Calculated properties

a-InGaZnO4 at a low density of 5.53 g/cm³, Zn atom (bonded to 3 O; 2.61 Å from the defect) at interstitial H (charge -1; as a hydroxyl; nearest metals Zn at 2.6 Å, In at 2.8 Å, Ga at 2.9 Å, Ga at 2.9 Å and In at 3.1 Å)
functional: r2SCAN
remark: such values missed their lab check; a learned potential made the glass; it may ionize in a larger cell; metals trap two of the electrons, and in HSE06 such forms are almost never as stable as charge +1
quadrupole coupling C_Q of ⁶⁷Zn: 24.3 MHz
field-gradient asymmetry η: 0.59

amorphous In-Ga-Zn oxide (In:Ga:Zn = 1:1:4), Zn atom (bonded to 4 O and 1 H; to 5 O without the defect; 1.83 Å from the defect) at interstitial H (charge -1; as H on metal; nearest metals Zn at 1.7 Å, Zn at 1.8 Å, Zn at 2.4 Å, Zn at 2.6 Å and Zn at 2.6 Å)
functional: LAK on r2SCAN geometries
remark: such values missed their lab check; a learned potential made the glass; usually not the lowest form at this charge
quadrupole coupling C_Q of ⁶⁷Zn: 12.1 MHz